| Crystal | Symmetry | Case | Method | Remark | Result |
|---|---|---|---|---|---|
| ordered InP$_{0.25}$Sb$_{0.75}$ | I222 | - | r2SCAN meta-GGA | - | DOS within ~0.2 eV of E$_{F}$ 0.381 states/eV per atom |
| Mg$_{4}$Au$_{3}$Pb | R$\bar{3}$m | - | r2SCAN meta-GGA | - | DOS within ~0.2 eV of E$_{F}$ 0.306 states/eV per atom; Voigt–Reuss–Hill shear modulus 21.30 GPa; isotropic Young's modulus in the Voigt–Reuss–Hill (VRH) scheme 58.00 GPa; elastic stiffness c11 122.0 GPa; elastic stiffness c12 59.91 GPa; elastic stiffness c13 52.19 GPa |
| Hf2Ir2Zn | P4/mbm | - | DFT (PBEsol) | - | DOS within ~0.2 eV of E$_{F}$ 0.709 states/eV per atom |
| La5P4Sb | C2/m | +1% biaxial strain in the (001) plane | r2SCAN meta-GGA | - | DOS within ~0.2 eV of E$_{F}$ 0.085 states/eV per atom |
| SnGe$_{4}$Pb | P3m1 | - | DFT (PBEsol) | - | DOS within ~0.2 eV of E$_{F}$ 0.125 states/eV per atom |
| HfZrGeSe6 | P3m1 | - | DFT-LDA | - | DOS within ~0.2 eV of E$_{F}$ 0.374 states/eV per atom |
| ThCr2Si2-type BaPd$_{2}$As$_{2}$ | - | - | HSE12s | - | DOS within ~0.2 eV of E$_{F}$ 0.359 states/eV per atom |
| MnCo$_{3}$Pt$_{2}$Ni$_{2}$ | P$\bar{4}$m2 | - | HSE06 hybrid DFT | - | DOS within ~0.2 eV of E$_{F}$ 0.391 states/eV per atom; spin polarization near E$_{F}$ -41.26 %; maximum atom-resolved spin moment 4.113 Bohr magnetons |
| AgAl$_{4}$ | R$\bar{3}$m | under uniaxial strain of -3.6% in the [1$\bar{1}$00] direction | r2SCAN meta-GGA | - | DOS within ~0.2 eV of E$_{F}$ 0.289 states/eV per atom; elastic strain energy 7.876 meV per atom; applied uniaxial stress (σ > 0 for tension) -4.554 GPa |
| LaRhSi$_{2}$ | Cmcm | under uniaxial strain of -1% in the [010] direction | MS-B86bl | - | DOS within ~0.2 eV of E$_{F}$ 0.520 states/eV per atom |
| ordered Mo$_{1.5}$W$_{1.5}$Si | R32 | -1% isotropic strain within the (0001) plane | HSE06 hybrid DFT | doubtful | DOS within ~0.2 eV of E$_{F}$ 0.318 states/eV per atom |
| Co$_{2}$PtAl$_{3}$ | Cmmm | - | r²SCAN+rVV10 | - | DOS within ~0.2 eV of E$_{F}$ 0.356 states/eV per atom |
| MgPt$_{2}$Al | P4/mmm | under uniaxial strain of -0.5% in the [001] direction | DFT-LDA | - | DOS within ~0.2 eV of E$_{F}$ 0.310 states/eV per atom; mean Fermi velocity ⟨v$_{F}$⟩ 6.768 10⁵ m/s; elastic strain energy 0.236 meV per atom; applied uniaxial stress (σ > 0 for tension) -0.617 GPa |
| NbVRu$_{3}$Pb$_{2}$ | R3m | using the NbVRu$_{3}$Ge$_{2}$ cell parameters | DFT (PBEsol) | - | DOS within ~0.2 eV of E$_{F}$ 0.130 states/eV per atom |
| YFe2GeP | I4mm | -1.2% uniaxial strain along [110] | v2-sregTM | - | DOS within ~0.2 eV of E$_{F}$ 0.566 states/eV per atom |
| ordered YPt$_{2}$In$_{0.5}$Ga$_{0.5}$ | P$\bar{3}$m1 | - | LDA (VWN) | - | DOS within ~0.2 eV of E$_{F}$ 0.506 states/eV per atom |
| Rh$_{4}$Ir | R$\bar{3}$m | - | HSEsol | - | DOS within ~0.2 eV of E$_{F}$ 0.886 states/eV per atom |
| Pd (palladium) | Fm$\bar{3}$m | -0.75% isotropic strain within the (111) plane | AM05 | - | DOS within ~0.2 eV of E$_{F}$ 2.188 states/eV per atom; mean Fermi velocity ⟨v$_{F}$⟩ 3.019 10⁵ m/s; elastic strain energy 1.541 meV per atom; mean in-plane stress (negative in compression) -2.455 GPa |
| ordered Sr$_{3}$Sn$_{0.5}$Si$_{0.5}$O | P4/mmm | using the Ca$_{6}$SnSiO$_{2}$ cell parameters | r2SCAN meta-GGA | - | DOS within ~0.2 eV of E$_{F}$ 0.034 states/eV per atom; Voigt–Reuss–Hill shear modulus 63.62 GPa; isotropic Young's modulus in the Voigt–Reuss–Hill (VRH) scheme 160.4 GPa; elastic stiffness c11 193.7 GPa; elastic stiffness c12 83.14 GPa; elastic stiffness c13 57.76 GPa |
| TiOsFeAl | F-43m | +3.6% biaxial strain in the (001) plane, other dimensions held | HSE06 hybrid DFT | - | DOS within ~0.2 eV of E$_{F}$ 0.265 states/eV per atom; spin polarization near E$_{F}$ 54.96 %; maximum atom-resolved spin moment 3.209 Bohr magnetons |
| Sc4SeS2 | R-3m | - | r2SCAN meta-GGA | - | DOS within ~0.2 eV of E$_{F}$ 0.551 states/eV per atom |
| ordered MoSn$_{0.5}$Ge$_{0.5}$ | R3m | - | optB88-vdW | - | DOS within ~0.2 eV of E$_{F}$ 0.826 states/eV per atom; mean Fermi velocity ⟨v$_{F}$⟩ 3.529 10⁵ m/s |
| CrRu2 | C2/m | +1.2% biaxial strain in the (001) plane | BLYP | - | DOS within ~0.2 eV of E$_{F}$ 1.066 states/eV per atom |
| MnRuSi$_{4}$ | P4/mmm | - | DFT (PBEsol) | doubtful | DOS within ~0.2 eV of E$_{F}$ 0.453 states/eV per atom |
| Cr$_{4}$CoNiB$_{4}$ | Pmmm | -2% isotropic strain within the (100) plane | r2SCAN meta-GGA | - | DOS within ~0.2 eV of E$_{F}$ 0.643 states/eV per atom; elastic strain energy 10.53 meV per atom; mean in-plane stress (negative in compression) -9.990 GPa |
| MoCr$_{2}$C | Cmcm | - | DFT (PBEsol) | - | DOS within ~0.2 eV of E$_{F}$ 0.720 states/eV per atom |
| Na$_{2}$Hg$_{2}$CaBi$_{2}$ | R$\bar{3}$m | - | HSE06 hybrid DFT | - | DOS within ~0.2 eV of E$_{F}$ 0.298 states/eV per atom |
| AgSc$_{2}$CSn | P4/mmm | - | AM05 | - | DOS within ~0.2 eV of E$_{F}$ 0.417 states/eV per atom |
| MoIrRu3Ni3 | P-4m2 | on the lattice of MoIrCo3Ni3 | HSE06 hybrid DFT | - | DOS within ~0.2 eV of E$_{F}$ 0.691 states/eV per atom |
| Hf$_{8}$Pt | I4/mmm | - | r2SCAN meta-GGA | - | DOS within ~0.2 eV of E$_{F}$ 1.301 states/eV per atom |
| L10 AuCu | - | - | r2SCAN meta-GGA | - | DOS within ~0.2 eV of E$_{F}$ 0.284 states/eV per atom; mean Fermi velocity ⟨v$_{F}$⟩ 9.890 10⁵ m/s |
| L12 TiPd$_{3}$ | Pm$\bar{3}$m | -1.2% isotropic strain within the (111) plane | DFT (PBEsol) | doubtful: the average over energy may be far from the value at the Fermi level itself, and can even change the other way | DOS within ~0.2 eV of E$_{F}$ 0.534 states/eV per atom; mean Fermi velocity ⟨v$_{F}$⟩ 2.142 10⁵ m/s |